Simulation summary

* ordered SrNiSn₁.₇₅Si₀.₂₅ (No. 8): DFT-HSE06 DOS within ~0.4 eV of E_F 0.375 states/eV per atom, formation energy referenced to the Cmcm phases of SrNiSi₂ and SrNiSn₂ 16.60 meV per atom
* Cd4Hg3ZnS8 (Pm): DFT-PBEsol bulk elastic modulus 63 GPa
* Au₄Mg₃Y₂ (101̄0) surface (No. 164), film 4.1 angstroms in thickness: DFT-PBEsol surface formation energy 1.2 J/m2
* ordered Ba₀.₅Ca₁.₅Ge (010) surface (No. 26), film 9.0 angstroms in thickness: r²SCAN+D3(BJ) valence band maximum below the vacuum level 2.7 eV